Calculations on an H atom (neighbours In at 1.72 Å (which has 4 O); nearest O at 2.83 and 2.94 Å) at interstitial H (charge -1; as H on metal; nearest metals In at 1.7 Å, Zn at 3.2 Å, Ga at 3.4 Å, Ga at 3.7 Å and Zn at 3.8 Å) in a-InGaZnO4 (low density, 4.75 g/cc) with DFT-r2SCAN (remark: such values missed their lab check, which had only other elements; a learned potential made the glass; usually not the lowest form at this charge) yield a quadrupole coupling C_Q of ²H of 0.060 MHz and a field-gradient asymmetry η of 0.05.